DFT results

Task: estimate the DFT (PBEsol) result for Si_Al in zinc-blende aluminum arsenide (charge +1).
Answer: Si–As distance to the 4 nearest As neighbors 2.40 angstrom and radial force constant kr between Si and each of its 4 nearest As neighbours 6.2 eV/Å²